Computed values

complex formation equilibrium C6H6O + [Zr(OH)2(H2O)6]²⁺ ⇌ [Zr(C6H5O)(OH)(H2O)6]²⁺ + H2O in aqueous medium, ligand, in any protonation state: phenolate by PBE0-D3(BJ)/SMD//B3LYP-D4 with 12 explicit outer waters (remark: not checked against measurements, and ωB97M-V/SMD's mean absolute error on binding constants is 2.5 log units) => log Keq at 25 °C 2.0
[Ge(OH)6]2- + C4H6O5 = [Ge(C4H3O5)(OH)3]2- + 3 H2O (aqueous), ligand, in any protonation state: L-malate by r2SCAN-D4/SMD//B3LYP-D4 with 12 explicit outer waters (remark: not checked against measurements, and ωB97M-V/SMD's mean absolute error on binding constants is 2.5 log units) => log Keq at 25 °C 13.8
complex formation equilibrium H4SiO4 + [Zr(H3SiO4)(OH)(H2O)6]²⁺ ⇌ [Zr(H3SiO4)2(H2O)6]²⁺ + H2O in aqueous medium, ligand, in any protonation state: silicate by r2SCAN-D4/SMD//B3LYP-D4 with 12 explicit outer waters (remark: not checked against measurements, and ωB97M-V/SMD's mean absolute error on binding constants is 2.5 log units) => log Keq at 25 °C 1.2
Pt(OH)4(H2O)2 + C2H8N2 = Pt(C2H8N2)(OH)4 + 2 H2O (aqueous), ligand, in any protonation state: ethylenediamine by ωB97M-V/SMD//B3LYP-D4 with 12 explicit outer waters (remark: not checked against measurements, and ωB97M-V/SMD's mean absolute error on binding constants is 2.5 log units; a structure keeps a stray imaginary mode) => log Keq at 25 °C 26.7, standard Gibbs free energy of reaction at 25 °C -152.4 kJ/mol
reaction [WO3(OH)]⁻(aq) + C6H6O3(aq) ⇌ [WO2(C6H5O3)(OH)2]⁻(aq), ligand, in any protonation state: maltolate by PBE0-D3(BJ)/SMD//B3LYP-D4 with no outer waters (remark: not checked against measurements, and ωB97M-V/SMD's mean absolute error on binding constants is 9.3 log units) => log Keq at 25 °C 1.8
binding of C2H4O3 to aqueous [TaO(OH)4(H2O)]⁻, giving [Ta(C2H2O3)(OH)4]⁻ with release of 2 H2O, ligand, in any protonation state: glycolate by r2SCAN-D4/SMD//B3LYP-D4 with no outer waters (remark: not checked against measurements, and ωB97M-V/SMD's mean absolute error on binding constants is 9.3 log units) => log Keq at 25 °C 12.0
reaction [B(H3SiO4)(OH)2] + H4SiO4 ⇌ [B(H3SiO4)2(OH)] + H2O in aqueous solution, ligand, in any protonation state: silicate by DLPNO-CCSD(T)/CBS//B3LYP-D4 plus ωB97M-V/SMD solvation with no outer waters (remark: not checked against measurements, and ωB97M-V/SMD's mean absolute error on binding constants is 9.3 log units) => log Keq at 25 °C -2.5
reaction [Zr(C2H3O2)(OH)(H2O)5]²⁺ + C2H4O2 ⇌ [Zr(C2H3O2)2(H2O)4]²⁺ + 2 H2O in aqueous solution, ligand, in any protonation state: acetate by PBE0-D3(BJ)/SMD//B3LYP-D4 with no outer waters (remark: not checked against measurements, and ωB97M-V/SMD's mean absolute error on binding constants is 9.3 log units) => log Keq at 25 °C 2.3
complexation equilibrium VO2(C2H4O2)(H2O)3⁺ + C2H4O2 = VO2(C2H4O2)2(H2O)2⁺ + H2O in aqueous medium, ligand, in any protonation state: acetate by LC-ωPBE-D3(BJ)/SMD//B3LYP-D4 with no outer waters (remark: not checked against measurements, and ωB97M-V/SMD's mean absolute error on binding constants is 9.3 log units) => log Keq at 25 °C -2.2
reaction [TiO(OH)4]²⁻ + C7H6O3 ⇌ [Ti(C7H4O3)(OH)4]²⁻ + H2O in aqueous solution, ligand, in any protonation state: salicylate by ωB97M-V/SMD//B3LYP-D4 with 12 explicit outer waters (remark: not checked against measurements, and ωB97M-V/SMD's mean absolute error on binding constants is 2.5 log units) => log Keq at 25 °C 11.7, standard Gibbs free energy of reaction at 25 °C -66.9 kJ/mol
reaction [MoO4]²⁻ + H3PO4 ⇌ [MoO3(HPO4)]²⁻ + H2O in aqueous solution, ligand, in any protonation state: phosphate by r2SCAN-D4/SMD//B3LYP-D4 with no outer waters (remark: not checked against measurements, and ωB97M-V/SMD's mean absolute error on binding constants is 9.3 log units) => log Keq at 25 °C 8.6
formation of [Nb(O2)3(H2O)2]⁻ and H2O from [NbO(O2)2(H2O)2]⁻ and H2O2 in aqueous media, ligand, in any protonation state: peroxide by r2SCAN-D4/SMD//B3LYP-D4 with no outer waters (remark: not checked against measurements, and ωB97M-V/SMD's mean absolute error on binding constants is 9.3 log units) => log Keq at 25 °C 4.7